Calculated properties

We ran r2SCAN+D3(BJ) on Nb<sub>Hf</sub> (site 1 of 2) in Hf<sub>2</sub>S<sub>5</sub>Se<sub>3</sub>Ti<sub>2</sub> (P3m1, #156) (on 1 of 8 sublattice sites) and found that its calculated energy gap between occupied and unoccupied states is 0.000 eV.

When Pt<sub>3</sub>Se<sub>10</sub>Zr<sub>2</sub> (C2/m, #12) is calculated with DFT (LDA) (remark: doubtful: it includes the strain energy of another functional's geometry), the formation energy is -0.73 eV/atom.

We ran rev-vdW-DF2 on PdPtSb<sub>2</sub> (P-3m1, #164) and found that its D(E) averaged from about 0.2 eV below to about 0.2 eV above E<sub>F</sub> is 0.513 states/eV per atom and its mean carrier speed at the Fermi energy is 6.718 10⁵ m/s.

When Au<sub>Y</sub><sup>0</sup> in Au<sub>3</sub>Ca<sub>2</sub>Y (Cmmm, #65) (24-atom host supercell, chemical potentials taken from the elemental phases) is calculated with vdW-DF2 (remark: doubtful: it includes the strain energy of another functional's geometry), the formation energy E<sub>f</sub> is 0.59 eV.